Simulation summary

NbVIr6 (space group P-6m2, hexagonal) by DFT (r2SCAN) => mean atomic volume 14 Å^3/atom
Sr2HfZrO6 (space group P4/m) by DFT (PBEsol) => effective mass of electrons 0.50 m_0